HISS run on rhombohedral HgZn2S3 (R3) finished: calculated largest energy gap near the Fermi level = 2.532 eV, calculated energy of the lowest unoccupied state relative to the highest occupied state = 2.532 eV
PBEsol run on ZnGeWO6 (P-31c) finished: calculated band gap Eg = 2.36 eV